Computed values

When the (001) MoIr2 surface [I4_1/amd] (11.5 Å thick film) is calculated with HSE06, the vacuum work function is 5.15 eV.

We ran AM05 on UCo4B [P6/mmm] (remark: doubtful) and found that its N(E) within ~0.4 eV of EF is 1.254 states/eV per atom, its spin polarisation near the Fermi level is -30.71 % and its maximum local spin moment is 1.159 μB.

We ran PBEsol on the (001) lacunar spinel V4GeSe8 surface [F-43m] (15.1 Å thick film) and found that its surface formation energy is 0.35 J m⁻².

We ran SevenNet-0 (machine-learned potential) on selenium-site arsenic (site 2 of 2) in NaCrSe2 [R3m] (substitution level 1/14) and found that its energy of substitution is 1.62 eV.

We ran MACE-MPA-0 (machine-learned potential) on Zr4V8W4C7N [Fmm2] and found that its ΔHf is -0.37 eV/atom.

When the (0001) hexagonal K3Bi surface [P6_3/mmc] (16.3 Å thick film) is calculated with PBEsol, the calculated smallest direct gap is 0.279 eV.

We ran HSE06 on Ag2Cu3Al8 [Cmmm] (remark: doubtful: it includes the strain energy of another functional's geometry) and found that its ΔHf is -0.07 eV/atom.

When the (11-20) Na6AsBi surface [P-6m2] (5.2 Å thick film) is calculated with HSE06, the calculated smallest direct gap is 0.704 eV.

When S substituting for F (site 3 of 3) in UOF4 [R3m] (1 in 24) is calculated with PBEsol, the net magnetic moment of the simulation cell (spin only) is 1 μB and the maximum local spin moment is 0.632 μB.

When a neutral bismuth-on-indium antisite defect (site 3 of 3) in AuInBi [P3m1] (36-atom simulation cell) is calculated with r2SCAN, the avg. 1NN radial relaxation around the defect (+ outward, − inward) is 0.088 angstrom and the maximum host-atom displacement is 0.266 angstrom.

When the (110) Ca3Mg4La surface [P4/mmm] (5.5 Å thick film) is calculated with r2SCAN, the average nearest-neighbor distance is 3.291 angstrom, the distance between the top and bottom atomic planes of the slab is 3.594 angstrom and the shortest interatomic distance is 3.264 angstrom.

When the (100) surface of Hf2IrSi2 [Immm] (5.6 Å film) is calculated with r2SCAN+SOC, the vacuum work function is 4.41 eV.

We ran PBEsol on the (100) LaRhPdP2 surface [P4/nmm] (8.4 Å thick film) and found that its vacuum work function is 4.09 eV.

We ran PET-OMAD-S (machine-learned potential) on the (110) surface of CaZrIr2 [P4/mmm] (11.4 Å film) and found that its surface formation energy is 1.58 J m⁻².

When BaY2O4 [Fd-3m] is calculated with PBEsol, the ΔHf is -3.36 eV/atom.

When silver-site tantalum (5-fold site) in Ag6SiSO8 [I4_1/amd] (substitution level 1/12) is calculated with rVV10, the calculated largest Eg near the Fermi energy is 0.299 eV and the calculated energy gap between occupied and unoccupied states is 0.000 eV.

When MnNi3Te2Se2 [Cmm2] is calculated with r2SCAN, the calculated bandgap is 0.00 eV.

When CaZn [Pm-3m] is calculated with OFR2, the calculated bandgap is 0.00 eV.

We ran r2SCAN on sulfur-site iodine in Sc4InS2 [P2_1/m] (substitution level 1/8) and found that its lattice parameter a is 3.720 angstrom, its lattice constant b is 12.76 angstrom, its c-axis lattice parameter is 6.529 angstrom, its ⟨d⟩ from the doped site to its 6 NNs is 2.825 angstrom and its change in cell volume per atom is 3.078 %.

We ran HSE06 on the (11-20) CdS surface [R3m] (8.2 Å thick film) and found that its average nearest-neighbor distance is 2.480 angstrom, its distance between the top and bottom atomic planes of the slab is 6.585 angstrom and its shortest interatomic distance is 2.450 angstrom.

When a neutral zirconium-on-germanium antisite defect in ZrNbGe2Sb2 [P4mm] (24-atom simulation cell) is calculated with PBEsol, the N(E) within ~0.4 eV of EF is 0.390 states/eV per atom.

When selenium-site sulfur (next to 1 Pb and 5 Sn) in PbSn3Se4 [Cmmm] (substitution level 1/16) is calculated with r2SCAN (remark: doubtful: the cells may differ in a second way, such as a distortion that only some of them made, so their differences needn't come from the stated change), the energy of substitution is 0.01 eV.

When a film with its surfaces parallel to the (0001) planes of TaNb2Co9 (ca. 12 Å thick, in the ordered crystal's own setting, outermost Co sites occupied by Pt) is calculated with r2SCAN, the N(E) within ~0.2 eV of EF is 0.366 states/eV per atom, the spin polarisation near the Fermi level is -58.33 % and the maximum local spin moment is 0.863 μB.

When a neutral tantalum-on-niobium antisite defect (site 2 of 4) in ordered Ta0.375Nb0.625P [Amm2] (32-atom cell, chemical potentials of the pure elements) is calculated with r2SCAN, the formation energy is 0.16 eV.

We ran PET-OMat-S (machine-learned potential) on a neutral boron-on-arsenic antisite defect (next to 2 Ga and 2 In) in InGa4BAs6 [P-4m2] (24-atom cell, chemical potentials of the pure elements) and found that its formation energy is 2.37 eV.

We ran SevenNet-0 (machine-learned potential) on a neutral palladium-on-aluminum antisite defect (12-fold site) in CaPd4Al6 [P-6m2] (33-atom cell, chemical potentials of the pure elements) and found that its formation energy is 0.05 eV.

When La3Al4 [Immm] is calculated with PET-MAD-S 1.6 (machine-learned potential) (remark: doubtful: it relaxed to a cell whose proportions differ from the given one's by over 8%), the bulk modulus B is 45 GPa.

When rhombohedral BaBiO3 [R-3] is calculated with PBEsol, the N(E) within ~0.4 eV of EF is 0.077 states/eV per atom.

When a film with its surfaces parallel to the (010) planes of InBi (ca. 8 Å thick, in the ordered crystal's own setting, outermost In sites occupied by Tl) is calculated with WC, the vacuum work function is 4.20 eV.

We ran PET-MAD-S 1.6 (machine-learned potential) on the (010) Cu6Zn5Al surface [Cmmm] (12.6 Å thick film) and found that its surface formation energy is 1.35 J m⁻².

When Ti10TaNb [C2/m] is calculated with TPSS, the N(E) within ~0.4 eV of EF is 1.578 states/eV per atom.

When the (111) L12 VCo3 surface (10.0 Å thick film) is calculated with PBEsol (remark: doubtful), the magnetic moment is 0.49 μ_B/atom.